Simulation summary

orthorhombic Ti$_2$Co$_3$Cu$_3$ (Fmmm) was studied in DFT (r2SCAN), where its ΔH$_f$ equals -0.1 eV/atom.
Hg$_\text{Al}$ (site 1 of 3) in orthorhombic Y$_2$Au$_3$Al$_4$Sn (C222) (site fraction 1/12) was studied in r2SCAN+SOC, where its DOS within ~0.4 eV of E$_F$ equals 0.329 states/eV per atom.
triclinic SnGe$_2$SiTe$_5$S$_3$ (P1) was studied in DFT (PBEsol), where its mean S–neighbor distance (2 nearest neighbors) equals 2.268 Å.
a tetragonal zinc silicate(100) slab (I$\bar{4}$2m) (9.4-Å-thick slab) was studied in DFT (LDA), where its electron affinity χ equals 5.6 eV.
Within BEEF-vdW, rhombohedral Zr$_3$Ir$_4$ (R$\bar{3}$) is found to have a DOS within ~0.4 eV of E$_F$ of 0.627 states/eV per atom.
Within hybrid DFT (HSE06), an orthorhombic SnGe$_3$(110) slab (Imm2) (film thickness: 11.9 Å, termination: H) is found to have an E$_{vac}$ − E$_{VBM}$ of 4.7 eV.
Neutral La$_\text{Mg}$ in monoclinic Mg$_3$La$_4$ (P2/m) (in the magnesium-rich limit, using a cell of 28 atoms) was studied in hybrid DFT (HSE06) (remark: doubtful: it includes the strain energy of another functional's geometry), where its ΔE$_f$ equals 0.5 eV.
Zr$_\text{Y}$ in tetragonal YRh$_2$GaSi (P4/nmm) (site fraction 1/8) was studied in r2SCAN+SOC, where its DOS within ~0.4 eV of E$_F$ equals 0.461 states/eV per atom.
Ni$_\text{Si}$ in orthorhombic Mn$_2$CoSi (Pmmm) (site fraction 1/8) was studied in DFT (r2SCAN) (remark: doubtful), where its energy of substitution equals 1.2 eV.
a monoclinic Sc$_4$GeO$_8$(100) slab (C2/m) (15.1-Å-thick slab) was studied in rigid-ion Morse (force field), where its specific surface energy equals 2.0 J/m².
Within hybrid DFT (HSE06), neutral C$_\text{N}$ (site 3 of 3) in triclinic Zr$_4$CN$_3$ (P$\bar{1}$) (32-atom simulation cell) is found to have a DOS within ~0.4 eV of E$_F$ of 0.231 states/eV per atom.
Within DFT (r2SCAN), Ag substituting for V in tetragonal zircon BiVO4 (I41/amd) (1 in 6) (remark: doubtful: it includes the strain energy of another functional's geometry) is found to have an energy of substitution of 12.5 eV.
Within PBEsol+U, the (110) surface of Fe2HfF8 (I-42m) (10.4 Å film) (remark: doubtful: it includes the strain energy of another functional's geometry) is found to have a specific surface energy of 0.9 J/m².
Within hybrid DFT (HSE06), a trigonal SrAu$_2$AgZn$_2$(10$\bar{1}$0) slab (P$\bar{3}$m1) (7.7-Å-thick slab) is found to have an E$_{vac}$ − E$_F$ of 4.2 eV.
a monoclinic Pd$_6$Au$_5$Ag(001) slab (P2/m) (13.7-Å-thick slab) was studied in hybrid DFT (HSE06) (remark: doubtful: it includes the strain energy of another functional's geometry), where its specific surface energy equals 1.1 J/m².
AuCrTe2 (R-3m) was studied in PET-OMat-S (machine-learned potential), where its stiffness matrix element C44 equals 7.75 GPa, its Hill-averaged Poisson ratio equals 0.350, its v$_L$ (polycrystal) equals 3.110 km s⁻¹, its isotropic aggregate V$_S$ equals 1.495 km s⁻¹ and its θ$_D$ from elastic constants equals 163.4 K.
Within DFT (LDA), neutral Vac$_\text{Ti}$ in hexagonal Ti$_2$RuAl$_3$ (P6$_3$/mmc) (36-atom supercell, referenced to the pure elements) (remark: doubtful: it includes the strain energy of another functional's geometry) is found to have a ΔE$_f$ of 2.6 eV.
A (100) slab of YAl$_3$O$_6$ (film thickness ~10 Å, plane indexed on the ordered lattice) was studied in DFT (r2SCAN), where its calculated minimum direct band gap equals 3.318 eV.
Neutral Vac$_\text{Sc}$ (site 1 of 4) in orthorhombic Sc$_7$Ga$_3$N$_2$ (Cmmm) (24-atom simulation cell) was studied in DFT (PBEsol), where its DOS within ~0.4 eV of E$_F$ equals 0.567 states/eV per atom.
Within DFT (r2SCAN), Fe$_\text{Ru}$ (site 3 of 6) in tetragonal Ru$_6$NiCu$_2$Al$_5$ (P4mm) (dopant: Fe, 16.7%) (remark: doubtful: the cells may be in different spin or electronic states, so their differences needn't come from the stated change) is found to have a mean dopant–neighbour distance over the 8 closest atoms of 2.550 Å and a lattice volume change on a per-atom basis of -0.066 %.
cubic YRhCd$_4$ (F$\bar{4}$3m) was studied in DFT (PBEsol), where its bulk modulus K equals 98 GPa.
Neutral Va$_\text{N}$ in tetragonal AcZn$_2$VN$_4$ (I$\bar{4}$2m) (32-atom simulation cell) was studied in DFT (PBEsol) (remark: doubtful), where its total spin magnetic moment of the cell equals 0.402 Bohr magnetons and its max. atomic spin moment m$_s$ equals 0.067 Bohr magnetons.
Within DFT (PBEsol), Ag$_\text{Pd}$ (14-fold site) in orthorhombic Pd$_3$B (Pnma) (dopant: Ag, 8.33%) is found to have a DOS within ~0.4 eV of E$_F$ of 0.384 states/eV per atom.
Si substituting for As in ScAsO3 (R3m) (1 in 7) was studied in r2SCAN-L, where its total spin magnetic moment of the cell equals 1 Bohr magnetons and its max. atomic spin moment m$_s$ equals 0.314 Bohr magnetons.
Within SevenNet-l3i5 (machine-learned potential), neutral Vac$_\text{Sc}$ (site 1 of 4) in tetragonal Sc$_5$Al$_3$N$_8$ (P4mm) (32-atom supercell, referenced to the pure elements) is found to have a ΔE$_f$ of 7.9 eV.
orthorhombic Sr$_2$IrO$_3$ (Immm) was studied in DFT (PBEsol), where its DOS within ~0.2 eV of E$_F$ equals 0.246 states/eV per atom, its Voigt–Reuss–Hill shear modulus equals 68.03 GPa, its aggregate Young's modulus Y (VRH) equals 172.1 GPa, its Hill-averaged Poisson ratio equals 0.264, its v$_L$ (polycrystal) equals 5.229 km s⁻¹ and its isotropic aggregate V$_S$ equals 2.959 km s⁻¹.
Within DFT (LDA), neutral Se$_\text{Te}$ (site 1 of 2) in triclinic Ge$_6$S$_3$SeTe$_2$ (P1) (24-atom supercell, referenced to the pure elements) (remark: doubtful: it includes the strain energy of another functional's geometry) is found to have a ΔE$_f$ of -0.3 eV.
cubic Ca$_2$AuGa (Fm$\bar{3}$m) was studied in DFT (PBEsol), where its stiffness matrix element C44 equals 38.07 GPa, its Hill-averaged Poisson ratio equals 0.290, its v$_L$ (polycrystal) equals 3.650 km s⁻¹, its isotropic aggregate V$_S$ equals 1.983 km s⁻¹ and its θ$_D$ from elastic constants equals 231.2 K.
CoNi3Cu2 (Pmn21) was studied in EAM (force field), where its cell volume per atom equals 11 A^3/atom.
Nb10Si7 (P-31m) was studied in HISS, where its DOS within ~0.4 eV of E$_F$ equals 0.365 states/eV per atom.
Within hybrid DFT (HSE06), Ag$_\text{Pd}$ in orthorhombic LaPd (Pnma) (site fraction 1/16) is found to have an energy of substitution of 1.4 eV.
Within DFT (PBEsol), a (100) film of BaAuSn (about 10 Å thick (on the ordered crystal's own axes), with Sb for the outermost Sn) is found to have a DOS within ~0.2 eV of E$_F$ of 0.478 states/eV per atom.